At the DFT (PBEsol) level, a palladium-on-rhodium substitution in LaRhC₂ [#76] (1 in 8) shows a computed energy gap between occupied and unoccupied states of 0.000 eV.

At the HSE12s level, ordered Y₂Ru₃Si₀.₅Ge₄.₅ [#1] (middle pair) shows a computed energy gap between occupied and unoccupied states of 0.158 eV.

At the DFT (PBEsol) level, a neutral platinum-site vacancy (site 1 of 2) in CaPtP [#26] (24-atom cell) shows a computed energy gap between occupied and unoccupied states of 0.000 eV.

At the r2SCAN+D3(BJ) level, a phosphorus-on-selenium substitution (site 4 of 5) in ordered Hf₀.₈Zr₀.₂SSe [#156] (1 in 15) shows a computed energy gap between occupied and unoccupied states of 0.000 eV and a computed largest spacing between adjacent energy levels near the Fermi level of 0.240 eV.

According to optPBE-vdW, a neutral Mn vacancy (8-fold site) in MnFeSi [P3m1] (36-atom cell) (remark: not the ground state; doubtful: the moment doesn't fit the electron count, so bands are partly filled on this k-mesh) has a computed energy gap between occupied and unoccupied states of 0.000 eV.

At the hybrid DFT (HSE06) level, a rhenium-on-copper substitution in delafossite copper aluminum oxide [#166] (1 in 16) shows a computed energy gap between occupied and unoccupied states of 0.780 eV, a net spin magnetization integrated over the cell of 4 Bohr magnetons and a maximum local spin moment of 2.130 Bohr magnetons.

At the DFT (r2SCAN) level, a neutral Co vacancy in MgCoCuO4 [Imma] (28-atom cell) (remark: doubtful: the moment doesn't fit the electron count, so bands are partly filled on this k-mesh) shows a computed energy gap between occupied and unoccupied states of 0.000 eV.

At the DFT (PBEsol) level, a phosphorus-on-nitrogen substitution (next to 2 Al, 3 In and 1 Sc) in Sc₂In₃AlN₆ [#10] (1 in 12) shows a computed energy gap between occupied and unoccupied states of 0.181 eV.

According to DFT (PBEsol), a molybdenum-on-silver substitution in AgAlTe₂ (silver aluminum telluride) [#122] (1 in 8) has a computed energy gap between occupied and unoccupied states of 0.223 eV.

According to DFT (LDA), a sulfur-on-phosphorus substitution (site 1 of 2) in In₆P₂As₃Sb [#1] (1 in 4) has a computed energy gap between occupied and unoccupied states of 0.000 eV.

At the DFT (PBEsol) level, Zn substituting for In (site 4 of 7) in In7P2Sb5 [Cm] (1 in 21) shows a computed energy gap between occupied and unoccupied states of 0.000 eV.

At the WC level, Ga₃As₂Sb [#146] shows a computed energy gap between occupied and unoccupied states of 0.000 eV.

At the hybrid DFT (HSE06) level, a gallium-on-mercury substitution (site 3 of 3) in ordered Hg₀.₇₅Zn₀.₂₅Te [#160] (1 in 12) shows a computed energy gap between occupied and unoccupied states of 0.000 eV.

According to PBEsol+D3, a silicon-on-arsenic substitution in K₂CaMgAs₂ [#115] (1 in 8) has a computed energy gap between occupied and unoccupied states of 0.084 eV.

At the optB86b-vdW level, ZnSnAsSb [#9] shows a computed energy gap between occupied and unoccupied states of 0.115 eV.

At the hybrid DFT (HSE06) level, Pb substituting for Fe in K2TlFeO4 [I-4] (1 in 4) (remark: not the ground state) shows a computed energy gap between occupied and unoccupied states of 0.422 eV, a net spin magnetization integrated over the cell of 14 Bohr magnetons and a maximum local spin moment of 4.082 Bohr magnetons.